Calculated properties

compound & symmetry & case & functional & result \\
\hline
Mg$_2$SbPO$_6$ & Cmcm, #63 & - & PBEsol & formation energy from the elements -2.4 eV atom⁻¹ \\
Mo$_3$IrPtAl$_3$ & R3, #146 & neutral Ir-on-Al antisite, 32-atom cell & r2SCAN & avg. 1NN radial relaxation around the defect (+ outward, − inward) 0.009 Å; largest atomic shift in the host crystal 0.109 Å \\